We ran r²SCAN+rVV10 on Y6Ge2BiSe3 (space group C2/m, No. 12) and found that its electronic DOS at the Fermi energy is 0.19 per eV per atom.
When Ba4LaPt3O12 (space group C2/m, No. 12) is calculated with DFT-r2SCAN, the electronic DOS at the Fermi energy is 0.41 per eV per atom.
We ran DFT-r2SCAN on MnFeIrGe (space group Pmn21) and found that its electronic DOS at the Fermi energy is 0.50 per eV per atom.
When MgPt2Si2 (space group C2/m, No. 12) is calculated with DFT-r2SCAN, the electronic DOS at the Fermi energy is 0.26 per eV per atom.
We ran DFT-r2SCAN on Sr2Ag4SbAs3 (space group P-4m2, No. 115) and found that its electronic DOS at the Fermi energy is 0.25 per eV per atom.
When V2Cr4Al3C3 (space group C2/c) is calculated with DFT-r2SCAN, the electronic DOS at the Fermi energy is 0.60 per eV per atom.
When Cu3RuO6 (space group R-3, No. 148) is calculated with r²SCAN+U, the electronic DOS at the Fermi energy is 0.25 per eV per atom.
We ran DFT-r2SCAN on Y3Au2Ga9 (space group Immm, No. 71) and found that its electronic DOS at the Fermi energy is 0.28 per eV per atom.
We ran r²SCAN+rVV10 on Y5Si2Bi2 (space group Cmce, No. 64) and found that its electronic DOS at the Fermi energy is 0.59 per eV per atom.
We ran DFT-r2SCAN on CaTa6C3S6 (space group C2/m, No. 12) and found that its electronic DOS at the Fermi energy is 0.23 per eV per atom.
We ran DFT-r2SCAN on VCrRh6 (space group P-6m2) and found that its electronic DOS at the Fermi energy is 0.78 per eV per atom.
When Pt12AgGa3 (space group P4/mmm) is calculated with DFT-r2SCAN, the electronic DOS at the Fermi energy is 0.90 per eV per atom.
We ran DFT-r2SCAN on Sc3RhGa2AlGe2 (space group Amm2, No. 38) and found that its electronic DOS at the Fermi energy is 0.28 per eV per atom.
When La2Pd3Zn2 (space group Cmcm, No. 63) is calculated with DFT-r2SCAN, the electronic DOS at the Fermi energy is 0.54 per eV per atom.
When ZnGa5Al2 (space group P-1) is calculated with DFT-r2SCAN, the electronic DOS at the Fermi energy is 0.33 per eV per atom.
When RhPt2 (space group P-3m1, No. 164) is calculated with DFT-r2SCAN, the electronic DOS at the Fermi energy is 1.17 per eV per atom.
When Sc3ZrTi (space group Amm2) is calculated with DFT-r2SCAN, the electronic DOS at the Fermi energy is 0.87 per eV per atom.
When RhCu2Au (space group P4/mmm) is calculated with DFT-r2SCAN, the electronic DOS at the Fermi energy is 0.77 per eV per atom.
When Ni2PtZn4 (space group I4/mmm) is calculated with DFT-r2SCAN, the electronic DOS at the Fermi energy is 0.28 per eV per atom.
When Ca2LaNi8Pt (space group R-3m, No. 166) is calculated with DFT-r2SCAN, the electronic DOS at the Fermi energy is 0.60 per eV per atom.
We ran DFT-r2SCAN on BaSrPd2Tl4 (space group Amm2, No. 38) and found that its electronic DOS at the Fermi energy is 0.48 per eV per atom.
When PdCuAg (space group C2/m, No. 12) is calculated with DFT-r2SCAN, the electronic DOS at the Fermi energy is 0.29 per eV per atom.
We ran DFT-r2SCAN on Mn4Sb3 (space group C2/m, No. 12) and found that its electronic DOS at the Fermi energy is 0.40 per eV per atom.
We ran DFT-r2SCAN on MoRu3Ga2 (space group P4/mmm, No. 123) and found that its electronic DOS at the Fermi energy is 0.69 per eV per atom.